beta-silicon nitride, Si-site Pt (PtSi), charge +1, spin 1/2, about Cs symmetry, nucleus: Pt with 4 N at 1.84 to 2.00 Å, part of the defect and with the most spin / DD-PBE0 on HSE06 geometries (remark: transition-metal guests' couplings missed their lab check; much of the isotropic part may be the PAW potential's error; the orbital term is left out, and may be large) / A_iso(¹⁹⁵Pt) -782 MHz
silicon (Si), complex of a substitutional Pt atom and a substitutional N atom (PtSi–NSi), charge 0, spin 1/2, about C1 symmetry, nucleus: Pt with 3 Si at 2.33 to 2.37 Å and 1 N at 2.48 Å, part of the defect and with the most spin / r2SCAN on HSE06 geometries (remark: transition-metal guests' couplings missed their lab check; this charge is never the stable one; much of the isotropic part may be the PAW potential's error; the orbital term is left out, and may be large; in a test radical the isotropic part was over 25% off the all-electron value) / A_iso(¹⁹⁵Pt) -387 MHz
alpha-quartz SiO2 [P3221], Pt on Si's site, charge +1, spin 1/2, about C2 symmetry, nucleus: Pt with 4 O at 1.83 to 1.89 Å, part of the defect and with the most spin / HSE06 hybrid DFT (remark: transition-metal guests' couplings missed their lab check; the ground state is unsure; much of the isotropic part may be the PAW potential's error; the orbital term is left out, and may be large) / A_iso(¹⁹⁵Pt) -951 MHz